First-principles data

Q: What does DFT-PBEsol give for vacancy-compensated Sr-doped HfO2 in the antipolar Pbca structure, 3.12% Sr on cation sites, 1.56% V_O on O sites (ε_xx = ε_yy = -1% referred to the polar phase's (111) plane, this phase's own lowest-energy orientation, one SQS realization, Hf31SrO63) (remark: not checked against measurements)?
A: The energy relative to the polar orthorhombic Pca2_1 film is -19.5 meV per formula unit.

Task: estimate the DFT-PBEsol result for magnesium-doped Hf0.5Zr0.5O2, monoclinic P21/c polymorph, 3.12% cation-site substitution, 1.56% of O sites vacant as compensation (ε_xx = ε_yy = +1% referred to the polar phase's (111) plane, this phase's own lowest-energy orientation, one SQS realization, Zr16Hf15MgO63) (remark: not checked against measurements).
Answer: energy relative to the polar orthorhombic Pca2_1 film 17.8 meV per formula unit